RPBE-D3//r²SCAN+rVV10 predicts that HBr on am-Ta2O5 with a surface OH concentration of 4.7×10¹⁴ cm⁻² (coverage 0.79 per nm², intact) (remark: not checked against measurements; one small patch, and a learned potential made the glass; the surface is metastable, as it has a lower form; at best metastable, as a reacted form is lower in r2SCAN+rVV10) has an adsorption energy (negative if bound) of -0.53 eV.